* SiI2 adsorbate on the silicon-terminated (111) face of TiSi2 in the C54 structure: detailed balance with unit sticking on RPBE//rev-vdW-DF2 (remark: the same calculation in rev-vdW-DF2 missed its lab check on binding energies; some starts fell apart, so it may be short-lived) desorption rate constant at 200 °C, log10(k/s⁻¹) 3.9, desorption rate constant at 300 °C, log10(k/s⁻¹) 6.2, desorption rate constant at 400 °C, log10(k/s⁻¹) 7.8
* F adatom on Al-terminated RuAl(100): detailed balance with unit sticking on r²SCAN+rVV10//rev-vdW-DF2 (remark: the same calculation in rev-vdW-DF2 missed its lab check on binding energies) desorption rate constant at 200 °C, log10(k/s⁻¹) -46.0, desorption rate constant at 300 °C, log10(k/s⁻¹) -35.5, desorption rate constant at 400 °C, log10(k/s⁻¹) -28.1
* Mo(110) with adsorbed ZnI2: detailed balance with unit sticking on RPBE//rev-vdW-DF2 (remark: the same calculation in rev-vdW-DF2 missed its lab check on binding energies; a bond is so stretched that an adsorbate may be little more than its pieces; some starts fell apart, so it may be short-lived) desorption rate constant at 200 °C, log10(k/s⁻¹) -7.7, desorption rate constant at 300 °C, log10(k/s⁻¹) -3.6, desorption rate constant at 400 °C, log10(k/s⁻¹) -0.7
* SiBr2 on Si-terminated hexagonal MoSi2(10-11): detailed balance with unit sticking on optB88-vdW//rev-vdW-DF2 (remark: the same calculation in rev-vdW-DF2 missed its lab check on binding energies; some starts fell apart, so it may be short-lived) desorption rate constant at 200 °C, log10(k/s⁻¹) -7.8, desorption rate constant at 300 °C, log10(k/s⁻¹) -3.5, desorption rate constant at 400 °C, log10(k/s⁻¹) -0.5
* Hacac adsorbed on Al/Sc-terminated Al3Sc(111), Hacac: acetylacetone (enol): detailed balance with unit sticking on optB88-vdW//rev-vdW-DF2 (remark: the same calculation in rev-vdW-DF2 missed its lab check on binding energies) desorption rate constant at 200 °C, log10(k/s⁻¹) -0.3, desorption rate constant at 300 °C, log10(k/s⁻¹) 2.9, desorption rate constant at 400 °C, log10(k/s⁻¹) 5.2
* atomic bromine adsorbed on the Si-terminated (210) surface of HfSi (b < c < a setting): detailed balance with unit sticking on r²SCAN+rVV10//rev-vdW-DF2 (remark: the same calculation in rev-vdW-DF2 missed its lab check on binding energies) desorption rate constant at 200 °C, log10(k/s⁻¹) -24.0, desorption rate constant at 300 °C, log10(k/s⁻¹) -17.4, desorption rate constant at 400 °C, log10(k/s⁻¹) -12.8
* Ru(cymene)(chd) adsorbed on Ru(10-15), chd: 1,3-cyclohexadiene, cymene: p-cymene: detailed balance with unit sticking on rev-vdW-DF2 (remark: this method missed its lab check on binding energies) desorption rate constant at 200 °C, log10(k/s⁻¹) -42.0, desorption rate constant at 300 °C, log10(k/s⁻¹) -31.3, desorption rate constant at 400 °C, log10(k/s⁻¹) -23.8
* CH3CH2CH2CH3 adsorbed on W(110): detailed balance with unit sticking on rev-vdW-DF2 (remark: this method missed its lab check on binding energies) desorption rate constant at 200 °C, log10(k/s⁻¹) 10.8, desorption rate constant at 300 °C, log10(k/s⁻¹) 11.6, desorption rate constant at 400 °C, log10(k/s⁻¹) 12.2